## tetragonal MgPd2Sc3 (space group P4/mmm, tetragonal), (110)-oriented surface, film thickness 7.1 Å
DFT-PBEsol results
remark: doubtful
DOS within ~0.2 eV of EF: 0.965 states/eV per atom